{"compound": "clean Ru(0001) vs. SiOCH modelled as methylated a-SiO2 with 2.8 Si-CH3/nm² and 1.4 OH/nm²", "system": "initial uptake of RuO4 after the inhibitor (dimethylamino)trimethylsilane (100 Pa; a layer with a one-molecule gap in each cell wherever it stays, which leaves SiOCH with none), at 10 Pa precursor", "method": "transition-state theory on optB88-vdW//r²SCAN+rVV10 (no better than guessing on published processes)", "remark": "r2SCAN+rVV10 missed its lab check on sticking probabilities; first steps on ideal surfaces, not a film's selectivity; one patch of a glass that a learned potential made; the slab may have a lower form; this approach missed its lab check on selectivity; uptake on Ru(0001) may be too high; uptake on SiOCH may be too low", "decadic logarithm of the uptake rate ratio r(Ru(0001))/r(SiOCH) at 150 °C": 12.0, "decadic logarithm of the uptake rate ratio r(Ru(0001))/r(SiOCH) at 250 °C": 10.5, "decadic logarithm of the uptake rate ratio r(Ru(0001))/r(SiOCH) at 350 °C": 9.5}